compound & symmetry & method & result \\
\hline
monoclinic LaLiB$_{2}$O$_{5}$ & C2, monoclinic & HSE06 & calculated direct band gap 7.12 eV \\
hexagonal Rb$_{2}$Se$_{2}$ & P$\bar{6}$2m, hexagonal & r2SCAN+rVV10 & shear modulus G 8 GPa; E 20 GPa \\
orthorhombic Fe$_{2}$CaO$_{5}$ & Pmmn, orthorhombic & r2SCAN & cell volume per atom 12.2 Å3/atom \\
Sc2Si2B & Cmcm & r2SCAN & cell volume per atom 15.1 Å3/atom \\
hexagonal CrLa$_{3}$As$_{5}$ & P6$_{3}$/mcm, hexagonal & r2SCAN+rVV10 & cell volume per atom 22.8 Å3/atom \\
CaAlSi & I41md & r2SCAN & shear modulus G 46 GPa; E 112 GPa \\
tetragonal CrNa$_{3}$O$_{4}$ & I$\bar{4}$2m, tetragonal & r2SCAN+rVV10 & enthalpy of formation -1.99 eV per atom \\
malayaite (SnCaSiO$_{5}$) & - & DD-r2SCANH with spin-orbit coupling & calculated band gap E$_{g}$ 7.10 eV \\
rhombohedral SnCo$_{2}$Fe$_{2}$Ti$_{3}$ & R$\bar{3}$m, rhombohedral & PBEsol & net magnetic moment μ 0.25 μ_B/atom \\
tetragonal Pd$_{2}$Rb$_{5}$Cl$_{9}$ & I4/mmm, tetragonal & r2SCAN+rVV10 & net magnetic moment μ 0.00 μ_B/atom \\
orthorhombic InLiSe$_{2}$ & - & HSE06 & enthalpy of formation -1.01 eV per atom \\
Hf6Hg2Se & P-62m & r2SCAN & cell volume per atom 20.8 Å3/atom \\